When orthorhombic ZnGaSnBi₂Sb [Imm2] is calculated with r²SCAN+SOC, the energy of mixing from ZnGaSnSb3 and ZnGaSnBi3 in the Imm2 structure is -1.319 meV/atom.